[r2SCAN+rVV10] defect chalcopyrite ZnGa2Se4, gap: G0W0, wavelength: 589, thickness: 500: theoretical Kane energy at the minimum direct band gap = 7.82 eV
[r2SCAN+rVV10] Ca2SnI3 [#156], gap: HSE06, wavelength: 589, thickness: 500: theoretical Kane energy at the minimum direct band gap = 0.01 eV